Computed values

| Crystal | System | Functional | Remark | Result |
|---|---|---|---|---|
| amorphous indium zinc oxide with an atomic In:Zn ratio of 2:1 | O atom (bonded to 2 In and 2 Zn at 1.94 to 2.24 Å) (the lower in coupling of 2 such), no defects, quench #7 | DFT (r2SCAN) | such values missed their lab check; a learned potential made the glass | C_Q (e²qQ/h) of ¹⁷O -2.36 MHz; η$_Q$ 0.86 |
| amorphous gallium zinc oxide with an atomic Ga:Zn ratio of 1:5 | O atom (bonded to 1 Ga and 3 Zn; 3.03 Å from the defect) at interstitial H (charge +1; as a hydroxyl; nearest metals Zn at 2.4 Å, Zn at 2.4 Å, Zn at 2.5 Å, Zn at 2.5 Å and Zn at 2.7 Å) | HSE06 on r²SCAN geometries | such values missed their lab check; a learned potential made the glass; the sign means little, as η is near 1 | C_Q (e²qQ/h) of ¹⁷O 1.20 MHz |
| amorphous oxide with a metal composition of In:Ga:Zn = 1:2:1 | O atom (bonded to 3 Ga and 1 Zn at 1.86 to 2.24 Å), no defects, quench #7 | HSE06 on r²SCAN geometries | such values missed their lab check; a learned potential made the glass | C_Q (e²qQ/h) of ¹⁷O 3.47 MHz |
| amorphous indium zinc oxide with an atomic In:Zn ratio of 1:5 | O atom (bonded to 1 In and 3 Zn at 1.97 to 2.21 Å), no defects, quench #4 | DFT (r2SCAN) | such values missed their lab check; a learned potential made the glass | C_Q (e²qQ/h) of ¹⁷O -2.29 MHz; η$_Q$ 0.49 |